near-interface As vacancy in Al2O3/In0.5Ga0.5As(110), depth 3.1 Å into In0.5Ga0.5As from interface 1 (top In0.5Ga0.5As(110)/Al2O3 interface), bonded to 2 Ga and 2 In by HISS (remark: one site in one model; shallow levels aren't counted; includes a wider rearrangement of the stack) -> stable charge state q at EF = EV (In0.5Ga0.5As) 1 e, equilibrium charge state with EF at the conduction band edge of In0.5Ga0.5As -1 e